First-principles data

Crystal  Space group  Case  Theory  Remark  Smallest-magnitude principal value of the ²⁹Si hyperfine tensor [MHz]  Intermediate-magnitude principal value of the ²⁹Si hyperfine tensor [MHz]  Silicon-29 hyperfine interaction along the principal axis of strongest coupling [MHz]
beta-trisilicon tetranitride  -  B(Si)-Ti(Si) associate, charge 0, spin 1/2, about Cs symmetry, nucleus: Si with 4 N at 1.73 to 1.76 Å, 3.21 Å from the atom with the most spin, mean of 2 alike  HSE  the isotropic part lacks core polarization  3.75  5.35  5.51
α-quartz silicon dioxide  -  B(Si)-Naᵢ associate, charge +1, spin 1/2, about C1 symmetry, nucleus: Si with 4 O at 1.59 to 1.67 Å, 1.67 Å from the atom with the most spin  HSE  not fully relaxed; the isotropic part lacks core polarization  32.9  35.1  35.3
3C-SiC  F-43m  W on Si's site, 3C polytype, charge +1, spin 1/2, about D2d symmetry, nucleus: Si with 4 C at 1.88 to 1.89 Å, 5.34 Å from the atom with the most spin, mean of 8 alike  HSE  the isotropic part lacks core polarization  -1.61  -1.67  -1.96
diamond cubic elemental silicon  Fd3̄m  Se(Si)-Hᵢ associate, charge 0, spin 1/2, about C3v symmetry, nucleus: Si with 4 Si at 2.35 to 2.36 Å, 3.76 Å from the atom with the most spin, mean of 6 alike  HSE  the cell is far too small for this state; the isotropic part lacks core polarization  -19.4  -20.4  -22.7
cubic diamond (carbon)  -  Si(C)-V(C) associate, charge +1, spin 1/2, about C2h symmetry, nucleus: Si with 6 C at 1.98 to 2.00 Å, part of the defect, 1.98 Å from the atom with the most spin  HSE  the isotropic part lacks core polarization  101  104  109
hafnon (hafnium orthosilicate)  -  Bi(Hf), charge 0, spin 1/2, about D2d symmetry, nucleus: Si with 4 O at 1.62 to 1.63 Å, 3.67 Å from the atom with the most spin, mean of 4 alike  HSE  the isotropic part lacks core polarization  -4.84  -4.87  -9.09
zinc-blende SiGe  F-43m  Ta on Si's site, an ordered alloy, charge -1, spin 1, about Td symmetry, nucleus: Si with 4 Ge at 2.39 to 2.40 Å, 7.87 Å from the atom with the most spin, mean of 12 alike  HSE  the isotropic part lacks core polarization  -1.15  -1.31  -1.41
ferroelectric orthorhombic hafnium dioxide  -  Si(Hf)-Hᵢ associate, charge 0, spin 1/2, about C1 symmetry, nucleus: Si with 3 O at 1.64 to 1.66 Å and 1 H at 1.88 Å, part of the defect and with the most spin  HSE  this charge is never the stable one; the electron may be partly the host's own; the isotropic part lacks core polarization  -1062  -1063  -1233